First-principles data

Zn2SnO4 (P4122) with Ce at 1.5×10²¹ cm⁻³ on 12.5% of Sn sites (periodic array of neutral dopants, at the undoped r2SCAN lattice, site symmetry 2) was studied in r2SCAN (remark: not checked against measurements), where its mean bond distance between the cerium atom and its first neighbours equals 2.239 Å, its shortest Ce nearest-neighbor distance equals 2.155 Å, its length of the longest bond between cerium and its nearest neighbours equals 2.314 Å, its shift of Ce away from its nominal lattice site equals 0.13 Å and its average distance from the original host atom to its nearest neighbors before substitution equals 2.076 Å.